At the r²SCAN + one-dimensional multiphonon theory with HSE06 coupling level, Ge on Hf's site in HfSiO4 (I41/amd) (net spin 0 μB at charge 0 and 1 μB at charge -1) (remark: one charge is never the lowest (negative U); such values missed their lab check badly, and real capture can be far faster) shows a direct multiphonon capture cross-section at 300 K (electron capture at charge 0) of 1.8e-17 cm².
At the DFT-r2SCAN level, an O atom (bonded to 1 In and 2 Ga; 3.98 Å from the defect) at an O vacancy with one H 3.4 Å away (charge +1; as H on metal; the missing O was bonded to 1 In and 3 Ga; the metals nearest to the vacant site are Ga at 1.8 Å, Ga at 2.0 Å, Ga at 2.2 Å, In at 2.7 Å and Ga at 3.3 Å) in amorphous In-Ga mixed oxide with a molar In-to-Ga ratio of 1:2 (remark: such values missed their lab check; a learned potential made the glass) shows a quadrupole coupling C_Q of ¹⁷O of 5.83 MHz and a field-gradient asymmetry η of 0.36.
According to DFT-HSE06, a K dopant on a Sb site (K$_{\mathrm{Sb}}$) in tellurantimony (Sb$_{2}$Te$_{3}$) (using elemental reference phases for the atomic chemical potentials) (remark: an unsure finite-size correction; not checked against measurements) has a formation energy with Fermi level in mid gap of -1.48 eV, a most stable charge with Fermi level in mid gap of -2 e and a formation energy with Fermi level at valence band top (charge -2) of -1.01 eV.
At the DFT-r2SCAN level, an O atom (bonded to 2 In, 1 Ga and 1 Zn at 1.98 to 2.16 Å) in amorphous InGaZnO_x (In/Ga/Zn molar ratio 3/2/1) (quenched structure 6, no defects) (remark: such values missed their lab check; a learned potential made the glass; the sign means little, as η is near 1) shows a quadrupole coupling C_Q of ¹⁷O of 1.71 MHz and a field-gradient asymmetry η of 0.93.
At the rev-vdW-DF2//r²SCAN+rVV10 level, WCl$_{5}$ on clean β-Si$_{3}$N$_{4}$(0001) (molecular adsorbate, areal density 0.67 nm⁻²) (remark: not checked against measurements; partly dissociated, with a bond stretched by over 18%; the surface is metastable, as it has a lower form) shows an adsorption energy (negative if bound) of -4.65 eV.
At the RPBE//r²SCAN+rVV10 level, the etch step (*O)SiF3 + COF2(g) → *OCOF + SiF4(g) (COF2 breaking the last Si-O back bond; once the site has reacted with 2 HF) on amorphous SiO$_{2}$ slab carrying 4.1 F atoms per nm² of surface (Si site, reactant r(Si-F) = 1.56, 1.57, 1.57 Å and r(Si-O) = 1.60 Å, rupture of the 1.60 Å bond, A$_{cell}$ = 1.45 nm²) (remark: r2SCAN+rVV10 missed its lab check on barriers; one patch of a glass that a learned potential made; one site of one small amorphous model; the surface is metastable, as it has a lower form) shows an activation barrier (from the adsorbed state) of 3.32 eV, a transition-state energy (relative to the separated reactants) of 3.26 eV and a reverse barrier (from the adsorbed products) of 3.00 eV.
According to r²SCAN on HSE06 geometries, a complex of a vacant N site and a Zr dopant on an Al site (Va$_{\mathrm{N}}$–Zr$_{\mathrm{Al}}$) in wurtzite AlN (charge -1, spin 1/2, about Cs symmetry, nucleus: N with 4 Al at 1.87 to 1.95 Å, 3.52 Å from the atom with the most spin, mean of 2 alike) (remark: in a test radical the isotropic part was over 25% off the all-electron value) has an isotropic ¹⁴N hyperfine coupling a of 26.3 MHz and an axial ¹⁴N hyperfine coupling b (A∥ = a + 2b) of 2.56 MHz.
According to DFT-r2SCAN, C on O's site near the interface of amorphous HfO2 on amorphous InGaZnO4 (3.1 Å into the amorphous InGaZnO4 from interface 1) (remark: one site in one model; one charge is only metastable; includes a wider rearrangement of the stack; its depth differs with its charge; the same calculation in HSE06 missed its lab check) has a transition level above valence band of amorphous InGaZnO4 (+2/+1) of 3.96 eV and a transition level above valence band of amorphous InGaZnO4 (+2/-2) of 2.59 eV.
According to DFT-r2SCAN, a Zn atom (bonded to 3 O; 3.60 Å from the defect) at an O vacancy (charge +2; the missing O was bonded to 1 Ga and 3 Zn; nearest metals Ga at 2.0 Å, Zn at 2.1 Å, Zn at 2.6 Å, Zn at 2.7 Å and Ga at 3.2 Å) in amorphous Ga-Zn mixed oxide with a molar Ga-to-Zn ratio of 1:5 (remark: not checked against measurements; a learned potential made the glass; without the cell's charged background, about 0.2 eV higher per unit of positive charge; with the core hole its sign may differ) has an initial-state Zn 1s binding-energy shift (relative to its element's mean in the defect-free film) of 0.33 eV and an initial-state Zn 1s binding-energy shift (relative to the same atom without the defect) of -0.31 eV.
According to RPBE//r²SCAN+rVV10, the reaction Be (adatom) + Ga (top layer) → Be (top layer) + Ga (adatom) (incorporation of an adatom) on clean GaP(110) surface (slab area 1.25 nm² per cell) (remark: not checked against measurements) has an incorporation energy (negative if favourable) of -1.33 eV.
At the r²SCAN molecular dynamics level, the recoil ejection of H from the surface of Si(111), with one H on each top Si atom, then modified (added HF: 3.5 per nm²) (kick along the outward normal to the H atom, which has 1 H-Si bond to the surface and is outermost, 1.15 nm² cell at 0 K) (remark: not checked against measurements) shows an outward kinetic energy left to the H once it has escaped (estimated after a recoil of 4.511 eV) of 0.15 eV and an outward kinetic energy left to the H once it has escaped (estimated after a recoil of 5.704 eV) of 1.50 eV.
At the r²SCAN+rVV10//rev-vdW-DF2 level, the reaction Ni(EtCp)2* → Ni(EtCp)* + (EtCp)* on Al/Ni-terminated NiAl(110) precovered with 4.9 C2H5 per nm² (cell cross-section 1.64 nm^2) (remark: the same calculation in rev-vdW-DF2 missed its lab check on clean surfaces' barriers; only an estimate, as no saddle converged) shows an activation barrier from the adsorbed reactant of 1.76 eV and an energy of the transition state relative to the gas-phase reactant of 0.97 eV.
At the DFT (LDA) level, P42/nmc-phase ZrO$_{2}$ with 3.12% La and 3.12% Sc cation substitution, compensated by vacancies on 1.56% of the O sites (cell and ions relaxed to zero stress, single Zr$_{30}$LaScO$_{63}$ SQS cell) (remark: the same calculation in r2SCAN+rVV10 missed its lab check) shows an energy relative to the polar Pca21 phase of -11.1 meV per formula unit.
According to HSE06 on r²SCAN geometries, an O atom (neighbours Ga at 1.85 Å (which has 4 O), In at 2.11 Å (6 O), In at 2.19 Å (4 O); 2.78 Å from the defect) at interstitial H (charge -1; as H on metal; nearest metals In at 1.8 Å, In at 1.9 Å, In at 3.1 Å, In at 3.3 Å and Ga at 3.4 Å) in amorphous InGaZnO_x (In/Ga/Zn molar ratio 3/1/1) (remark: such values missed their lab check; a learned potential made the glass; usually not the lowest form at this charge) has a quadrupole coupling C_Q of ¹⁷O of -4.66 MHz and a field-gradient asymmetry η of 0.88.
According to rev-vdW-DF2, the surface reaction Al(C$_{2}$H$_{5}$)$_{2}$Cl_ads → Al(C$_{2}$H$_{5}$)Cl_ads + C$_{2}$H$_{5}$_ads on Ni$_{2}$Al$_{3}$(10-11), Al termination (remark: this method puts whole depositions too far uphill) has a reaction energy (each species adsorbed separately) of -0.35 eV.
According to RPBE//rev-vdW-DF2, CH$_{2}$ adsorbed on CoSi$_{2}$(110) exposing both Co and Si atoms (remark: the same calculation in rev-vdW-DF2 missed its lab check) has a formation energy (against CH4(g) and H2(g)) of 0.77 eV.